{"formula": "SSe3SiSn2", "sg": "Cm", "xc": "PBEsol", "computed E_gap [eV]": 0.28}